First-principles data

La2Au4Ag3 [Fmmm]
functional: MACE-MPA-0 (machine-learned potential)
remark: without LO-TO splitting
highest zone-center phonon frequency: 197 cm⁻¹

In5N2As2Sb [Cm]
functional: PET-MAD-S 1.6 (machine-learned potential)
remark: without LO-TO splitting
highest zone-center phonon frequency: 497 cm⁻¹

triclinic ordered Mg$_{0.8}$Zn$_{0.2}$In [P$\bar{1}$, triclinic]
functional: PET-OMat-S (machine-learned potential)
remark: without LO-TO splitting
highest zone-center phonon frequency: 199 cm⁻¹

orthorhombic PbSn$_{2}$S$_{2}$Se [Cmc2$_{1}$, orthorhombic]
functional: PBEsol
remark: without LO-TO splitting
highest zone-center phonon frequency: 192 cm⁻¹

Co2Cu5 [Immm]
functional: PET-OMat-S (machine-learned potential)
remark: without LO-TO splitting
highest zone-center phonon frequency: 255 cm⁻¹

monoclinic Au$_{2}$Pd$_{3}$Sn$_{2}$ [C2/m, monoclinic]
functional: PET-OMAD-S (machine-learned potential)
remark: without LO-TO splitting
highest zone-center phonon frequency: 183 cm⁻¹

BaPdCuSb2 [P4/nmm]
functional: PET-MAD-S 1.6 (machine-learned potential)
remark: without LO-TO splitting
highest zone-center phonon frequency: 160 cm⁻¹

YZr4Ru5 [P4/mmm]
functional: PBEsol
remark: without LO-TO splitting
highest zone-center phonon frequency: 277 cm⁻¹